DFT results

crystal & case & functional & remark & result \\
\hline
a Si dangling bond (backed by three O) near the interface of SiO2 on Si(001) (model 2) & 2.6 Å into the amorphous SiO2 from interface 1, total charge 0, reaction: Si• + HF → Si-F + H & HISS & one path at one site in one model; the released atom ends up bonded, not free; may include a change elsewhere in the stack; not checked against measurements & ΔETS vs. DB⁰ + HF(g) 0.88 eV; reaction energy ΔEr with non-interacting reactants and non-interacting products -1.18 eV \\
a Si dangling bond (backed by three N) near the interface of Si3N4 on the polar faces of GaN & 5.1 Å into the amorphous Si3N4 from interface 2, the N face, (000-1), of GaN against Si3N4, total charge 0, reaction: Si• + HF → Si-F + H & RPBE & one path at one site in one model; a higher saddle may be missing; more than one step, with one saddle converged; not checked against measurements & ΔETS vs. DB⁰ + HF(g) 0.63 eV \\
Ga dangling bond back-bonded to three N atoms near the interface of SiO2 on the polar faces of GaN & 0.7 Å into the GaN from interface 1, the Ga face, (0001), of GaN against SiO2, total charge 0, reaction: among the atoms of Ga• + HF, a step that breaks Ga-O, Ga-F, Ga-O and O-H and forms Ga-F and H-H & RPBE & one path at one site in one model; a more direct path may be much lower; may include a change elsewhere in the stack; more than one step, with one saddle converged; not checked against measurements & ΔETS vs. DB⁰ + HF(g) 0.63 eV \\
three-coordinated Si defect (2 × Si, 1 × O neighbors) near the interface of Si(001) with HfSiO4 & 0.6 Å into the Si from interface 2, the lower (001) face of Si against HfSiO4, total charge 0, reaction: Si• + HF → Si-F + H & HSE & one path at one site in one model; the released atom ends up bonded, not free; an end point may not be fully relaxed; more than one step, with one saddle converged; not checked against measurements & ΔETS vs. DB⁰ + HF(g) 1.05 eV \\
Si dangling bond back-bonded to three N atoms near the interface of Si3N4 on the polar faces of Al0.25Ga0.75N & 1.0 Å into the amorphous Si3N4 from interface 2, the N face, (000-1), of Al0.25Ga0.75N against Si3N4, total charge 0, reaction: Si• + HF → Si-F + H & HSE & one path at one site in one model; the released atom ends up bonded, not free; not checked against measurements & ΔETS vs. DB⁰ + HF(g) -0.33 eV; reaction energy ΔEr with non-interacting reactants and non-interacting products -0.64 eV \\
Si4O5N2 layer on Si(001) & Si dangling bond (backed by three Si, a centre of the Pb family) near the interface, 0.9 Å into the Si from interface 1, total charge 0, reaction: Si• + HF → Si-F + H & r2SCAN+rVV10 & one path at one site in one model; a route with other bond changes is lower; the released atom ends up bonded, not free; not checked against measurements & ΔETS vs. DB⁰ + HF(g) 0.96 eV \\
Ga dangling bond back-bonded to three N atoms near the interface of SiO2 on the polar faces of Al0.25Ga0.75N & 0.6 Å into the Al0.25Ga0.75N from interface 1, the metal face, (0001), of Al0.25Ga0.75N against SiO2, total charge 0, reaction: among the atoms of Ga• + HF, a step that breaks O-H and forms O-H & RPBE & one path at one site in one model; a more direct path may be much lower; more than one step, with one saddle converged; not checked against measurements & ΔETS vs. DB⁰ + HF(g) 0.75 eV \\
SiO2 on Si0.75Ge0.25(001) strained to Si & Si dangling bond (backed by two Si and one Ge, a model of the Pb1 centre) near the interface, 1.0 Å into the Si0.75Ge0.25 from interface 1, total charge 0, reaction: Si• + HF → Si-F + H & RPBE & one path at one site in one model; a route with other bond changes is lower; an end point may not be fully relaxed; more than one step, with one saddle converged; not checked against measurements & ΔETS vs. DB⁰ + HF(g) 2.01 eV \\